Computed values

compound & system & method & remark & Arrhenius parameter Ea for the rate constant from the adsorbed state at 250 °C [eV] & log k (base 10, k in s⁻¹) for the surface reaction from the adsorbed state at 250 °C & log10(k_rev/s⁻¹) at 250 °C & log10 of the reaction probability at 250 °C \\
\hline
OH-terminated amorphous SiO2 (4.1 OH nm⁻²) & reaction O-H* + RuCp2 → O-Ru(C5H5)* + CpH (RuCp2 = bis(cyclopentadienyl)ruthenium) at a full inhibitor layer of (dimethylamino)trimethylsilane (bound by SiMe3(NMe2) + H* → SiC3H9* + C2H7N; 2.8 per nm²), at a gas pressure of 10 Pa, in a 1.45 nm² simulation cell & transition-state theory on ωB97M-V//r2SCAN+rVV10 & not checked against measurements; one patch of a glass that a learned potential made; the slab has a lower form; with estimated vibrations & 3.99 & -26.9 & 4.1 & -38.0 \\
bare Cu(111) & reaction [C2H5S]* + Ru(tmm)(CO)3 → [C2H5S]Ru(tmm)(CO)2* + CO (Ru(tmm)(CO)3 = tricarbonyl(trimethylenemethane)ruthenium) at a full inhibitor layer of ethanethiol (bound by EtSH → C2H5S* + ½ H2; 6.1 per nm²), less one molecule per cell,, 1.48 nm² cell, gas at 10 Pa & transition-state theory on rev-vdW-DF2//r2SCAN+rVV10 & not checked against measurements; from a constrained structure, not a true saddle; with estimated vibrations & 2.05 & -6.8 & 7.3 & -21.2 \\